DFT results

Compound & Symmetry & Functional & Formation enthalpy [eV per atom] & lab value \\
\hline
AlSiP₃ & Pnma & r2SCAN & -0.38 & - \\
ordered Mg₀.₅Hg₀.₅Te & I4̄2d & r2SCAN & -0.62 & - \\
Sn₃W(PO₄)₆ & R3 & r²SCAN+rVV10 & -2.28 & - \\
Co₃Ni₇ intermetallic & C2/m & r2SCAN & 0.00 & - \\
Y₃FeO₆ (yttrium iron oxide) & R3̄ & r²SCAN+U & -3.38 & - \\
SrSb₂O(BO₃)₂ & P6₃/m & r²SCAN+rVV10 & -2.28 & - \\
Dy₆Mn₂₃ intermetallic & Fm3̄m & r2SCAN & -0.11 & - \\
ScHf3N & Pmn21 & r2SCAN & -0.81 & - \\
gittinsite (CaZrSi₂O₇) & - & r2SCAN & -3.35 & - \\
Cu₂BeGeS₄ & I4̄ & r2SCAN & -0.62 & - \\
Ba₂PdSn₃ intermetallic & P6/mmm & r2SCAN & -0.77 & - \\
Zn₃(AsO₄)₂ & P2₁/c & r²SCAN+rVV10 & -1.57 & - \\
Y2MoO6 & C2/c & r²SCAN+U+rVV10 & -3.19 & - \\
Bi₄O₇ (bismuth oxide) & P1̄ & r²SCAN+rVV10 & -1.26 & - \\
beta-V₂O₅ & - & HSE06+D3 & -2.23 & V2O5 (Pmmn): formation enthalpy -370.6 kcal/mol (298.15 K) \\
ordered SbTe₀.₅Se₂.₅ & Cmcm & r²SCAN+D4 & -0.06 & - \\
YbVO3 & Pnma & r2SCAN & -3.15 & - \\
NaYP₄O₁₂ & Cc & r²SCAN+rVV10 & -2.68 & - \\
NaErF₄ (sodium erbium fluoride) & I4₁/amd & r2SCAN & -4.03 & - \\
InZr2Te4 & P2/m & PBEsol & -0.73 & - \\
Ni₄SiB & Pnma & r2SCAN & -0.40 & - \\
Ba2Ag2Se3 & C2/m & r²SCAN+rVV10 & -1.41 & - \\
Y₆C₃Te₂ & C2/m & r²SCAN+rVV10 & -0.93 & - \\
LuNi₄As₂ (lutetium nickel arsenide) & P4₂/mnm & r2SCAN & -0.62 & - \\
LaOI & P4/nmm & rev-vdW-DF2 & -2.92 & - \\
ilmenite-type TlSbO₃ & R3̄ & HSE06+D3 & -1.27 & - \\
TlCuHfSe₃ (thallium copper hafnium selenide) & Cmcm & HSE06 & -1.00 & - \\
PdGeS & Pca2₁ & r2SCAN & -0.49 & - \\
Ca2Ni2In & Cmmm & r2SCAN & -0.24 & - \\
SrLaAlO₄ (strontium lanthanum aluminum oxide) & P2₁2₁2₁ & HSE06 & -3.24 & - \\
Hg₂Cd intermetallic & I4/mmm & r2SCAN & 0.01 & - \\
Ag₂SnTeSe₂ & Cmc2₁ & HSE06+D3 & -0.20 & - \\